Simulation summary

Within DFT (LDA), Vac_Te× in Pb₇Se₅Te₂ (space group C2/m) (42-atom simulation cell, with respect to the elemental phases) (remark: doubtful: it includes the strain energy of another functional's geometry) is found to have an E_f of 2.38 eV.
Cs₃H₂F (space group Immm) was studied in r2SCAN+D3(BJ)-ATM (remark: doubtful), where its effective mass of electrons equals 0.76 m_e.
Within BEEF-vdW, P substituting for S in Y4SeS2 (space group R-3m) (1 in 8) is found to have a N(E) within ~0.4 eV of EF of 0.603 states/eV per atom.
A (311) slab of Li₂O (≈14-Å-thick layer) was studied in TM, where its ionisation energy equals 4.30 eV.
Within DFT-r2SCAN, BiAgCs₂I₄Br₂ (space group I4/mmm) is found to have a D_calc of 4.950 g/cc, an avg. NN distance rNN of 3.166 angstrom, a unit-cell edge length a of 8.570 angstrom, a length of lattice vector c of 11.42 angstrom, a Br–neighbour distance averaged over the 2 closest atoms of 2.855 angstrom and an I–neighbour distance averaged over the 2 closest atoms of 3.030 angstrom.
A freestanding sheet of LaH₂Cl (space group R-3m) (thickness of 2 layers) was studied in r2SCAN+D4, where its cleaving energy equals 0.17 J m-2.
Within HISS+SOC, Hg₂MgSeTe₂(010) (space group Cm) (6.8-Å-thick slab) is found to have an electron affinity (EA) of 3.72 eV.
Within DFT-PBEsol, Vac_Mo× (next to 2 Mo and 6 Ta) in Mo₅Ta₃ (space group P4/mmm) (32-atom supercell, Ta-rich conditions) is found to have an E_f of 3.38 eV.
Within DFT (LDA), Al₄In₄Se₃S₅ (space group Pm) (remark: doubtful: it includes the strain energy of another functional's geometry) is found to have an alloy formation enthalpy from the Pnma parent compounds InAlS₂ and InAlSe₂ of 12.58 meV per atom.
Within DFT-PBEsol, Br substituting for S (site 3 of 4) in In5S7 (space group C2/m) (1 in 21) is found to have a N(E) within ~0.4 eV of EF of 0.196 states/eV per atom.
Ga₂Hg₃CdCu₂Se₈ (space group C2) was studied in DFT-r2SCAN, where its ΔHf equals -0.46 eV atom⁻¹.
Within DFT-r2SCAN, GaZn₂Rh(010) (space group P2₁/m) (8.3-Å-thick slab) is found to have a computed bandgap energy of 0.00 eV.
Sc_Ba in EuGe2-type BaSi₂ (doped with 16.7% scandium) was studied in DFT-HSE06, where its N(E) within ~0.4 eV of EF equals 0.208 states/eV per atom.
Within DFT-HSE06, AlV₃Zr₂ (space group R-3m) is found to have a ΔHf of -0.10 eV atom⁻¹.
Within DFT-r2SCAN, Y4Ga2Sn3Ge (space group Cm) is found to have a ΔHf of -0.70 eV atom⁻¹.
Ge₃Si (space group P2₁/m) was studied in DFT-HSE06, where its ΔHf equals 0.02 eV atom⁻¹.
Within DFT-PBEsol, the (001) surface of Hf2Ir (space group I4/mmm) (15.6 Å film) is found to have a N(E) within ~0.2 eV of EF of 0.815 states/eV per atom.
S_O (next to 1 Co) in CoTiSr₄O₈ (space group Cmmm) (1 out of 16) was studied in DFT-HSE06, where its substitution energy equals 2.31 eV.
Sn₂BeMgP₄ (space group I-4) was studied in DFT-r2SCAN, where its V/N equals 22.3 Å3/atom.
Within EV93, HgCdTe₂(110) (space group I-42d) (6.9-Å-thick slab) is found to have an ionisation energy of 4.77 eV.
Ta_Ni× in Ni₂Ta₃ (space group I4/mmm) (25-atom supercell, Ta-rich conditions) was studied in DFT-HSE06 (remark: doubtful: it includes the strain energy of another functional's geometry), where its E_f equals 1.59 eV.
Cd_Na in RhNaFr₂F₆ (space group Fm-3m) (1 out of 4) was studied in vdW-DF2 (remark: doubtful), where its total spin moment per cell equals 0.413 Bohr magnetons and its highest spin magnetic moment among all atomic sites equals 0.098 Bohr magnetons.
Within DFT-PBEsol, Vac_Cu× in Al₃CuAg (space group I4mm) (simulation box of 45 atoms) (remark: doubtful) is found to have a N(E) within ~0.4 eV of EF of 0.341 states/eV per atom.
Within DFT-PBEsol, V4AgS8 (space group I-4m2) is found to have a νH of 0.399, a polycrystalline longitudinal sound velocity of 5.063 km/s, a polycrystalline shear wave velocity of 2.078 km/s and an elastic-constant Debye temperature TD of 273.0 K.
Cu₄Pd₄Mn(100) (space group I4/mmm) (7.9-Å-thick slab) was studied in DFT-PBEsol, where its magnetic moment equals 0.48 μB per atom.
N_Se in tetragonal CdCu₂GeSe₄ (1 out of 16) was studied in DFT-PBEsol, where its substitution energy equals 1.81 eV.
InMgSiN₃ (space group Cc) was studied in mTASK, where its effective mass of electrons equals 0.32 m_e.
Within DFT (LDA), P_Te (site 4 of 5) in Ge₆STe₅ (space group P1) (1 out of 10) (remark: doubtful: it includes the strain energy of another functional's geometry) is found to have a substitution energy of 0.60 eV.
AlPt₂MgBa(100) (space group I-4m2) (8.6-Å-thick slab) was studied in DFT-HSE06, where its E_vac − EF equals 3.26 eV.
As_Cu in NiAs-type CuSn (space group P6₃/mmc) (1 out of 16) was studied in r2SCAN+SOC (remark: doubtful: it includes the strain energy of another functional's geometry), where its substitution energy equals 0.85 eV.
AlPt₆Y₂ (space group C2/m) was studied in DFT-PBEsol, where its ΔHf equals -1.05 eV atom⁻¹.
Within MS-B86bl, P_N in TiZrN (space group Pmmn) (1 out of 8) is found to have a N(E) within ~0.4 eV of EF of 0.657 states/eV per atom.